DFT results

LiAgCl<sub>2</sub> in R-3m, #166, +1.6% strain applied along the [1-100] axis
functional: optB88-vdW
calculated band gap: 2.66 eV

rocksalt hafnium(IV) carbide, biaxially strained by +0.5% in the (001) plane
functional: PBEsol
mass per unit volume: 12.86 g cm⁻³
average nearest-neighbor distance ⟨d<sub>NN</sub>⟩: 2.298 angstrom
distance from hafnium to the closest atom in its first coordination shell: 2.298 angstrom
maximum distance from Hf to its first-shell neighbors: 2.314 angstrom
strain perpendicular to the (001) plane: -0.197 %
experimental value: unstrained HfC (Fm-3m): density 12.6 g/cm³ (theoretical density)